Formula & Functional & Remark & Result & experiment \\
\hline
rhombohedral MoB$_{2}$ (10$\bar{1}$1) on top of hexagonal CdSe (10$\bar{1}$0) & r2SCAN+rVV10 with HSE06 band edges & this method failed a lab check: a barrier's change between two metals on one substrate & Schottky barrier to the conduction band 0.224 eV; Schottky barrier to the valence band 1.23 eV & - \\
Ni (001)/X2 oxyorthosilicate-type Y$_{2}$SiO$_{5}$ ($\bar{1}$11) & r2SCAN+rVV10 with HSE06 band edges & - & Schottky barrier to the conduction band 2.79 eV & - \\
Pm-3n Nb3Ge(100) on Fm-3m NaF(100) & r2SCAN+rVV10 with HSE06 band edges & this method failed a lab check: a barrier's change between two metals on one substrate & Schottky barrier to the conduction band 2.44 eV; Schottky barrier to the valence band 6.40 eV & - \\
Ru deposited on Si (111) & r2SCAN with HSE06 band edges & - & Schottky barrier to the conduction band 0.597 eV; Schottky barrier to the valence band 0.522 eV & Ru on Si: Schottky barrier for electrons 0.76 eV (300 K, n-type) \\